At the HSE06 ΔSCF on r2SCAN geometries level, a Ga atom (neighbours O at 1.81, 1.83, 1.85 and 1.87 Å; nearest metal Ga at 2.95 Å; 2.35 Å from the defect) at interstitial H (charge +1; as a hydroxyl; nearest metals Ga at 2.3 Å, Ga at 2.4 Å, Ga at 2.7 Å, Ga at 2.8 Å and In at 2.9 Å) in amorphous indium-gallium oxide (1:1 In:Ga) (remark: not checked against measurements; a learned potential made the glass; without the cell's charged background, about 0.2 eV higher per unit of positive charge) shows a Ga 2p XPS binding energy shift vs. the mean over Ga atoms in the defect-free film of 0.76 eV.
According to PBEsol ΔSCF on r2SCAN geometries, a Te atom occupying an O lattice site in β-Ga2O3 in #12 (charge +2, on the O site with 3 Ga at 1.84 to 1.94 Å, atom: Ga with 5 O at 1.91 to 2.15 Å and 1 Te at 2.53 Å, 2.5 Å from the defect) (remark: such values missed their lab check, which had only other elements) has a Ga 2p XPS chemical shift vs. the equivalent site in the defect-free crystal of 0.51 eV and a Ga 2p core-level binding energy shift relative to the average over Ga sites in the perfect crystal of 0.45 eV.